Simulation summary

ZnWO4 (space group P2/c), interstitial H by DD-RSH-CAM (remark: further charges may be stable) => transition level above valence band (+1/0) 4.52 eV, transition level below conduction band (+1/0) 0.96 eV
bismuth tantalate (BiTaO4) (space group Pnna), vacancy on the Ta sublattice by HSE06 => transition level above valence band (-3/-5) 2.48 eV, transition level below conduction band (-3/-5) 1.98 eV